Simulation summary

| Crystal | Symmetry | Functional | Remark | Energy of formation [eV/atom] |
|---|---|---|---|---|
| K2Fe6O7 | Pnnm | PBE+U | - | -1.48 |
| ordered Sn₀.₇₅Ge₀.₂₅O | Cm | MACE-MPA-0 (machine-learned potential) | doubtful: it includes the strain energy of another functional's geometry | -1.24 |